Computed values

When Ag replacing Au (next to 5 Au, 4 Sc and 1 V) in ScVAu4 (space group P4/mmm, #123) (1 in 16) is calculated with WC (remark: doubtful: it includes the strain energy of another functional's geometry), the ΔE_sub is 0.6 eV.

We ran HSE06 on a neutral Sb interstitial in Ge2BiSb3Te8 (space group Cm, #8) (42-atom cell, from the pure elements) (remark: doubtful: it includes the strain energy of another functional's geometry) and found that its formation enthalpy is 2.4 eV.